Simulation summary

Task: estimate the r²SCAN ΔSCF on r²SCAN+rVV10 geometries result for a Ti atom (in Cl3Ti; bonded to 3 Cl, and to 2 O of the surface) of the adsorbed product of the step O-H* + TiCl4 → O-TiCl3* + HCl on hydroxylated monoclinic HfO$_{2}$ (-111) facet with 2.3 terminal OH and 2.3 μ-OH groups per nm² (coverage = 0.76/nm2) (remark: not checked against measurements; the product may have lower forms; less sure for a transition metal in a compound).
Answer: ΔBE_initial(Ti 2p3/2) vs. Ti bonded to 4 Cl in TiCl$_{4}$(g) -1.11 eV